RuO4 adsorbed on bare monoclinic HfO2(-111), coverage 0.76 per nm², intact; r2SCAN+rVV10 (remark: the gap nearly closes, so it's sensitive to the cell and method); length of the shortest adsorbate-to-surface O-Hf bond: 2.31 Å; length of the shortest adsorbate-to-surface Ru-O bond: 2.21 Å; largest Δr(Ru–O) upon adsorption: 0.052 Å